Relaxed structures from a DFT study of the aqueous equilibrium [Sb(HO2)(OH)5]⁻ ⇌ [Sb(O2)(OH)5]²⁻ + H⁺; ligand, in any protonation state: peroxide

They can include metastable forms and fragments. Learned potentials proposed many of the starting structures.

A dissolved species (5 H, 7 O and 1 Sb atoms, charge -2, singlet), relaxed in B3LYP-D4 in a continuum of water:
13
pbc="F F F"
Sb 0.092 -0.22 -0.058
O -0.602 0.547 1.709
O -1.863 1.293 1.512
O 1.583 -1.087 1.006
O 0.783 -0.905 -1.825
O -1.532 0.566 -0.943
O -0.802 -2.022 0.19
O 1.258 1.424 -0.396
H 2.324 -0.463 1.062
H 1.299 -0.209 -2.262
H -1.94 0.986 -0.119
H -1.694 -1.979 -0.189
H 1.095 2.069 0.312

A dissolved species (5 H, 7 O and 1 Sb atoms, charge -2, singlet), relaxed in B3LYP-D4 in a continuum of water:
13
pbc="F F F"
Sb -0.011 0.094 0.236
O 1.408 -0.126 -1.328
O 0.822 0.395 -2.567
O 1.468 -0.742 1.342
O -1.227 0.265 1.861
O -1.183 0.897 -1.068
O 0.869 1.824 0.857
O -0.671 -1.832 -0.035
H -0.088 0.698 -2.209
H 1.374 -1.707 1.311
H -1.807 -0.513 1.89
H 0.427 2.561 0.405
H -1.382 -1.814 -0.695

A dissolved species (5 H, 7 O and 1 Sb atoms, charge -2, singlet), relaxed in B3LYP-D4 in a continuum of water:
13
pbc="F F F"
Sb -0.058 -0.02 -0.199
O -0.585 0.847 1.578
O 0.389 0.528 2.642
O 1.578 -0.734 0.727
O 0.519 -0.841 -1.949
O -1.777 0.724 -0.97
O -1.1 -1.733 0.148
O 0.861 1.675 -0.849
H 1.386 -0.358 1.644
H 1.043 -0.197 -2.451
H -2.499 0.095 -0.815
H -0.541 -2.342 0.656
H 0.783 2.357 -0.162

A dissolved species (5 H, 7 O and 1 Sb atoms, charge -2, singlet), relaxed in B3LYP-D4 in a continuum of water:
13
pbc="F F F"
Sb -0.25 -0.057 0.126
O 1.421 -0.582 -1.069
O 2.584 0.169 -0.587
O -1.227 -1.45 -0.972
O 0.047 -1.673 1.344
O 0.921 1.106 1.124
O -2 0.388 1.052
O -0.788 1.327 -1.296
H 2.151 0.682 0.185
H -1.586 -1.012 -1.759
H 0.62 -1.384 2.072
H -1.833 1.081 1.711
H -0.06 1.404 -1.932

A dissolved species with 12 outer waters (29 H, 19 O and 1 Sb atoms, charge -2, singlet), relaxed in B3LYP-D4 in a continuum of water:
49
pbc="F F F"
Sb 0.215 0.132 -0.308
O 1.515 -0.572 -1.833
O 0.723 -0.98 -2.988
O 1.889 0.025 0.819
O -0.954 0.86 1.182
O -1.184 0.027 -1.656
O 0.847 2.008 -0.673
O -0.072 -1.789 0.34
H -0.189 -0.607 -2.711
H 2.047 -0.904 1.052
H -1.748 0.284 1.312
H 0.092 2.584 -0.945
H -0.847 -2.172 -0.105
O 1.405 3.696 1.448
H 1.322 3.076 0.682
H 0.47 3.808 1.718
O -3.057 -0.888 1.712
H -3.078 -1.297 0.813
H -2.41 -1.419 2.22
O -0.064 0.626 3.769
H -0.396 0.768 2.849
H 0.864 0.941 3.702
O -1.401 3.469 1.625
H -1.304 2.487 1.496
H -2.124 3.588 2.258
O 0.436 -3.71 -2.641
H 0.539 -4.137 -3.504
H 0.494 -2.741 -2.828
O -2.867 -1.828 -0.881
H -2.28 -1.096 -1.258
H -3.612 -1.924 -1.491
O 2.464 1.61 2.974
H 2.331 0.987 2.218
H 2.14 2.456 2.588
O -0.714 -2.046 2.983
H -0.42 -1.2 3.384
H -0.413 -1.976 2.042
O 5.058 -3.062 -2.816
H 5.722 -3.495 -2.26
H 4.248 -3.013 -2.248
O -1.251 3.823 -1.151
H -1.932 3.199 -1.503
H -1.422 3.851 -0.185
O 2.801 -2.899 -1.27
H 2.407 -1.998 -1.399
H 2.11 -3.471 -1.663
O -2.975 1.875 -2.015
H -3.151 1.89 -2.967
H -2.271 1.156 -1.884

A dissolved species with 12 outer waters (29 H, 19 O and 1 Sb atoms, charge -2, singlet), relaxed in B3LYP-D4 in a continuum of water:
49
pbc="F F F"
Sb 0.585 -0.646 -0.022
O -0.378 0.386 1.459
O -1.235 1.446 0.933
O 1.68 -1.504 1.442
O 1.541 -1.613 -1.506
O -0.657 0.274 -1.35
O -0.609 -2.239 0.197
O 1.977 0.841 -0.225
H 2.527 -1.023 1.558
H 2.119 -0.987 -1.994
H -1.058 0.968 -0.764
H -1.075 -2.522 -0.625
H 1.585 1.721 0.017
O -2.008 -3.224 -2.026
H -2.531 -2.398 -2.132
H -1.261 -3.118 -2.662
O 2.899 0.607 -2.783
H 2.061 0.785 -3.267
H 2.672 0.856 -1.855
O 4.002 0.199 1.426
H 4.708 -0.206 0.901
H 3.352 0.544 0.759
O 0.703 3.174 0.419
H -0.099 2.594 0.59
H 0.95 3.486 1.316
O 1.016 3.802 3.166
H 0.964 4.742 3.393
H 0.091 3.46 3.275
O 0.238 -2.767 -3.566
H 0.709 -2.321 -2.811
H 0.067 -2.058 -4.204
O 0.301 1.033 -3.76
H -0.003 0.352 -4.378
H -0.072 0.763 -2.88
O -1.852 -2.623 2.612
H -1.097 -2.365 3.183
H -1.484 -2.491 1.705
O -3.093 -0.687 -2.014
H -3.409 -0.221 -2.802
H -2.174 -0.345 -1.85
O -1.49 2.689 3.246
H -2.202 3.342 3.176
H -1.461 2.232 2.348
O -3.657 0.334 0.641
H -3.61 -0.034 -0.262
H -2.756 0.745 0.775
O 0.537 -1.787 3.887
H 1.01 -2.517 4.313
H 0.978 -1.679 3.002
